gaseous AlMe2(AsH3)⁻, singlet, in loosely held pieces, anion of: (arsine)dimethylaluminium by ωB97X-D3(BJ) -> vibrational zero-point energy 2.474 eV
gaseous Fe(dmbd)(CO)3⁺, doublet, cation of: tricarbonyl(2,3-dimethylbutadiene)iron by ωB97X-D3(BJ) -> vibrational zero-point energy 4.646 eV
gaseous LaCp2(SH)⁻, doublet, anion of: bis(cyclopentadienyl)(sulfanyl)lanthanum by ωB97X-D3(BJ) -> vibrational zero-point energy 4.771 eV
gaseous YCl3(thf)⁺, doublet, cation of: trichloro(tetrahydrofuran)yttrium by ωB97X-D3(BJ) -> vibrational zero-point energy 3.340 eV
gaseous Zr(OMe)3(OSiMe3)⁻, doublet, anion of: trimethoxo(trimethylsiloxo)zirconium by ωB97X-D3(BJ) (remark: the ion is at best metastable) -> vibrational zero-point energy 6.466 eV
gaseous MgH(NiPr2)⁻, doublet, anion of: (diisopropylamido)hydridomagnesium by ωB97X-D3(BJ) (remark: the ion is at best metastable) -> vibrational zero-point energy 5.396 eV
gaseous V(vinyl)4⁻, triplet, anion of: tetravinylvanadium by ωB97X-D3(BJ) -> vibrational zero-point energy 4.425 eV
gaseous Ta(CH2SiMe3)Cl4⁺, doublet, cation of: tetrachloro(trimethylsilylmethyl)tantalum by ωB97X-D3(BJ) (remark: the ion is at best metastable) -> vibrational zero-point energy 3.890 eV
gaseous W(CO)5(PMe3)⁻, doublet, anion of: pentacarbonyl(trimethylphosphine)tungsten by ωB97X-D3(BJ) (remark: more diffuse functions might bind the anion more) -> vibrational zero-point energy 4.167 eV